Calculated properties

- initially bare ZrN(100), after adsorbing 4.8 F per nm², removal of one surface atom as ZrF(g), 0.84 nm² cell: rev-vdW-DF2//r²SCAN+rVV10 (remark: not checked against measurements; an upper bound) ΔE_rem (minimum over sites found, any ligands supplied by the surface) 8.38 eV
- 5.9 HBr nm⁻² on initially bare Si(111) with the (2×2) adatom–rest-atom reconstruction, removal of one surface atom as SiBr2(g), periodic surface cell, 1.53 nm² in area: rev-vdW-DF2//r²SCAN+rVV10 (remark: not checked against measurements; a rebuilt layer, which a real surface needn't reach; an upper bound) ΔE_rem (minimum over sites found, any ligands supplied by the surface) 1.68 eV
- SrO-terminated (001) surface of tetragonal SrTiO3, bare before adsorbing 14.9 HF per nm², removal of one surface atom as TiF4(g), periodic surface cell, 1.21 nm² in area: rev-vdW-DF2//r²SCAN+rVV10 (remark: not checked against measurements; a rebuilt layer, which a real surface needn't reach; an upper bound) ΔE_rem (minimum over sites found, any ligands supplied by the surface) 5.50 eV
- initially bare NiSi(010), in the setting Pnma, whose b is the shortest axis, after adsorbing 7.1 S per nm², removal of one surface atom as Ni(g), 1.13 nm² cell: RPBE//r²SCAN+rVV10 (remark: not checked against measurements; a rebuilt layer, which a real surface needn't reach; an upper bound; the starting surface has a lower form) ΔE_rem (minimum over sites found, any ligands supplied by the surface) 5.26 eV
- HCl-covered 4H-SiC(11-20) (7.5 HCl per nm², starting from the bare surface), removal of one surface atom as SiCl4(g), periodic surface cell, 1.07 nm² in area: rev-vdW-DF2//r²SCAN+rVV10 (remark: not checked against measurements; an upper bound) ΔE_rem (minimum over sites found, any ligands supplied by the surface) 8.99 eV
- F-modified m-ZrO2(001) with 7.5 nm⁻² bridge-bonded F, after 2:1 F-for-O substitution of 5.6 O nm⁻², removal of one surface atom as ZrF4(g), periodic surface cell, 1.07 nm² in area: HSE06//r²SCAN+rVV10 (remark: not checked against measurements; an upper bound) ΔE_rem (minimum over sites found, any ligands supplied by the surface) 1.96 eV
- initially bare hexagonal La2O3(0001) after adsorption of 7.5 HBr per nm², removal of one surface atom as LaBr3(g), periodic surface cell, 1.20 nm² in area: RPBE//r²SCAN+rVV10 (remark: not checked against measurements; a rebuilt layer, which a real surface needn't reach; an upper bound) ΔE_rem (minimum over sites found, any ligands supplied by the surface) 3.83 eV
- GaN(10-10) terminated with one F per top Ga and one H per top N, after adsorption of 1.0 HF per nm², removal of one surface atom as NH3(g), periodic surface cell, 0.99 nm² in area: HSE06//r²SCAN+rVV10 (remark: not checked against measurements; an upper bound) ΔE_rem (minimum over sites found, any ligands supplied by the surface) 2.58 eV